DFT results

B on Si's site next to interstitial Fe in diamond cubic Si in Fd-3m (net spin 4 μB at charge +1 and 3 μB at charge 0) was studied in hybrid DFT (HSE06) (remark: such energies were too low in their lab check), where its Eem for electron capture at q = +1 (vertical, if radiative) equals 0.96 eV and its vertical valence-band-to-defect transition energy, initial charge +1 equals 0.18 eV.

Within DD-r²SCAN, interstitial C in monoclinic ZrO2 in P21/c (net spin 0 μB at charge 0 and 1 μB at charge -1, in a metastable form at charge 0) (remark: one charge is never the lowest (negative U); a lower electronic state was found; the host also self-traps holes; such values missed their lab check) is found to have a vertical luminescence energy for valence-band hole capture, initial defect charge -1 of 2.47 eV and a vertical valence-band-to-defect transition energy, initial charge 0 of 5.45 eV.